Calculated properties

substitutional N on an O site near the amorphous Al2O3/amorphous InGa3Zn2O8 interface (site in the amorphous Al2O3 film, 5.2 Å off interface 1, CN = 4 (Al)) was studied in HSE06 (remark: one site in one model; not converged with the cell's size; this method missed its lab check), where its (+1/0) charge transition level above the a-InGa3Zn2O8 VBM equals 1.80 eV, its thermodynamic transition level (+1/0), energy below the conduction band minimum of amorphous InGa3Zn2O8 equals 1.06 eV, its (+1/0) charge transition level above the a-Al2O3 VBM equals 1.45 eV and its thermodynamic transition level (+1/0), energy below the conduction band minimum of amorphous Al2O3 equals 3.99 eV.

substitutional Zn on an Hf site near the amorphous HfO2/amorphous InGa3Zn2O8 interface (site in the amorphous HfO2 film, 2.5 Å off interface 2, CN = 6 (O)) was studied in HSE06 (remark: one site in one model; a metastable level; not converged with the cell's size; this method missed its lab check), where its (-1/-2) charge transition level above the a-InGa3Zn2O8 VBM equals 1.15 eV, its thermodynamic transition level (-1/-2), energy below the conduction band minimum of amorphous InGa3Zn2O8 equals 1.71 eV, its (-1/-2) charge transition level above the a-HfO2 VBM equals 1.06 eV and its thermodynamic transition level (-1/-2), energy below the conduction band minimum of amorphous HfO2 equals 4.49 eV.